DFT results

At the LAK on r2SCAN geometries level, a Ga atom (bonded to 5 O; 3.92 Å from the defect) at an O vacancy (charge 0; the missing O was bonded to 3 In and 1 Ga; nearest metals In at 1.7 Å, Ga at 1.8 Å, In at 2.4 Å, In at 2.6 Å and Zn at 3.3 Å) in low-density non-crystalline InGaZnO4 (mass density 5.53 g/cm³) (remark: such values missed their lab check; a learned potential made the glass) shows a quadrupole coupling C_Q of ⁷¹Ga of 14.2 MHz.
At the rev-vdW-DF2//r2SCAN+rVV10 level, the reaction O-H* + Hf(NO3)4 → O-Hf(NO3)3* + HNO3 on OH-terminated amorphous Ta2O5 (4.7 OH nm⁻²) (simulation cell cross-section 1.27 nm²) (remark: r2SCAN+rVV10 missed its lab check on barriers; one patch of a glass that a learned potential made; the saddle may be that of another motion; the slab has a lower form) shows an activation barrier (from the adsorbed state) of 1.24 eV and a transition-state energy (relative to the separated reactants) of -0.79 eV.
At the LAK + Landauer transport level, a junction of two C11b-phase WSi2(110) electrodes with interfacial Cl at an areal density of 7.1 atoms nm⁻² (stack given from the bottom upwards, close-packed rows aligned) (remark: the same calculation in r2SCAN missed its lab check on sharp joins of pure metals; an idealized interface; sensitive to the cell, as the crystal has few channels) shows a specific resistance of 14.4 fΩ m², a mean electron reflection probability of 65.0 % and a Landauer conductance per area of 0.04517 ×10¹⁵ S/m².
According to transition-state theory on r2SCAN+rVV10, bis(ethylbenzene)molybdenum adsorbed on a full inhibitor layer of trimethoxy(propyl)silane (bound by Si(nPr)(OMe)3 → SiC5H13O2* + CH2O* + ½ H2; 2.0 per nm²) on clean Mo(110) surface (simulation cell cross-section 1.54 nm²) (remark: not checked against measurements; with estimated vibrations) has a Arrhenius activation energy of molecular desorption (250 °C) of 0.74 eV, a log10 of the prefactor of molecular desorption in s⁻¹ (250 °C) of 18.4, a log10 of the rate constant of molecular desorption in s⁻¹ (150 °C) of 9.6, a log10 of the rate constant of molecular desorption in s⁻¹ (250 °C) of 11.3 and a log10 of the rate constant of molecular desorption in s⁻¹ (350 °C) of 12.5.
At the PBEsol level, Sn_2 supported on the 0.25 ML (2×2) phase of hcp-bound O on Ru(0001) (before reaction with the surface) (remark: the same calculation in r2SCAN+rVV10 missed its lab check) shows an energy of the heaped or upright form less the flat-lying form of 2.59 eV.
According to PBEsol + defect scattering theory, the Mg(Al) defect in CuAl in #12 (Al site, Wyckoff position 4i, nearest neighbor Cu at 2.50 Å, β = 125°) (remark: not checked against measurements) has a residual resistivity in the dilute limit (averaged over directions) of 1.41 μΩ cm per at.%.
According to CCSD(T)//PBE0-D3(BJ), the gas-phase reaction SiBr(OMe)3 → SiBr(OMe)2 + OMe (remark: not checked against measurements) has a bond dissociation enthalpy at 298 K of 513.3 kJ/mol.
At the r2SCAN+rVV10 level, the etch step COF2(g) → COF (on 1 O and 1 Zn) + F (on 2 Zn) (COF2 breaking its C-F bond) on clean w-ZnO(10-10) (supercell cross-section 1.34 nm²) (remark: the saddle covers only a later part of the step) shows a F-C distance at the transition state (a bond that the reaction breaks) of 1.64 Å.